First-principles data

## amorphous indium gallium oxide with an atomic In:Ga ratio of 3:1, In atom (bonded to 5 O at 2.05 to 2.26 Å), sample 8, generated by quenching, no defect introduced
LAK on r²SCAN geometries results
remark: such values missed their lab check, which had only other elements; a learned potential made the glass
¹¹⁵In nuclear quadrupole coupling constant (C_Q): -115 MHz

## amorphous oxide with a metal composition of In:Ga:Zn = 10:1:1, In atom (bonded to 5 O; 2.79 Å from the defect) at an O vacancy with one H 2.7 Å away (charge -1; as H on metal; the missing O was bonded to 3 In; the metals nearest to the vacant site are Ga at 1.6 Å, In at 2.1 Å, In at 2.1 Å, In at 2.2 Å and In at 3.9 Å)
HSE06 on r²SCAN geometries results
remark: such values missed their lab check, which had only other elements; a learned potential made the glass; it may ionize in a larger cell; metals trap two of the electrons, and in HSE06 such forms are almost never as stable as charge +1
¹¹⁵In nuclear quadrupole coupling constant (C_Q): -186 MHz

## amorphous oxide with a metal composition of In:Ga:Zn = 5:1:6, In atom (bonded to 5 O; 2.56 Å from the defect) at interstitial H (charge +1; as a hydroxyl; nearest metals In at 2.5 Å, In at 2.6 Å, In at 2.7 Å, Ga at 2.7 Å and Zn at 3.0 Å)
LAK on r²SCAN geometries results
remark: such values missed their lab check, which had only other elements; a learned potential made the glass
¹¹⁵In nuclear quadrupole coupling constant (C_Q): 166 MHz

## amorphous In-Ga-Zn oxide (In:Ga:Zn = 3:2:1), In atom (bonded to 5 O; 2.73 Å from the defect) at interstitial H (charge +1; as a hydroxyl; nearest metals Ga at 2.5 Å, In at 2.6 Å, In at 2.7 Å, In at 2.8 Å and In at 2.8 Å)
r²SCAN results
remark: such values missed their lab check, which had only other elements; a learned potential made the glass; the sign means little, as η is near 1
¹¹⁵In nuclear quadrupole coupling constant (C_Q): 215 MHz
quadrupolar asymmetry: 0.94